We ran r²SCAN on Ru at the Σ5 (210)[001] symmetric tilt grain boundary in fcc Ir (substitutional at Ir site, 6.05 solute atoms/nm²) (remark: the solute's site lies off the boundary plane) and found that its shortest ruthenium-iridium distance is 2.59 angstrom, its Bader partial charge on the Ru solute is 0.38 e and its Δδ_n (normal expansion, relative to clean GB) is -0.03 angstrom.